Computed values

When the (11-20) surface plane of ordered Mg0.5Cd0.5S (space group R3m) (6.1 Å thick film) is calculated with r²SCAN, the valence band maximum below the vacuum level is 6.24 eV.
We ran r²SCAN on the (10-10) surface plane of ZnCoZr (space group P-62m) (11.7 Å thick film) and found that its surface formation energy is 2.02 J/m^2.